First-principles data

At the PBEsol ΔSCF on r²SCAN+rVV10 geometries level, a surface O atom (bonded to H and Si, and to Zr of the adsorbate; level with the adsorbate-free surface's top heavy atom) beside intact adsorbed Zr(OiPr)4 on low-cristobalite SiO2 (101) facet terminated by single silanols at 4.9/nm² (surface coverage 0.61 nm⁻²) (remark: its lab check passed, but had no case like this; at best metastable, as a reacted form is lower) shows an O 1s BE (vs. E_vac of the adsorbate-free surface, one-point calibration to experiment) of 538.65 eV and a ΔBE(O 1s) vs. the substrate peak of 0.71 eV.

According to HSE06 ΔSCF on r²SCAN+rVV10 geometries, a surface O atom (bonded to 2 H and Zr; donating an H bond to I; 1.0 Å above the adsorbate-free surface's top heavy atom) beside reacted HI (split into I (on Zr) and H (on O)) on hydroxylated monoclinic ZrO2(-111) surface (4.5 bridging OH/nm²) (surface coverage 0.75 nm⁻²) (remark: its lab check passed, but had no case like this; other products may be lower) has an O 1s BE (vs. E_vac of the adsorbate-free surface, one-point calibration to experiment) of 538.33 eV and a ΔBE(O 1s) vs. the substrate peak of 3.69 eV.